DFT results

At the DFT (PBEsol) level, an ultrathin sheet of NiO shows an average nearest-neighbor distance of 1.887 Å, a distance between the outermost atomic planes of 0.039 Å, a unit-cell parameter a of 3.774 Å and an average of the 4 shortest interatomic distances from the Ni site of 1.887 Å.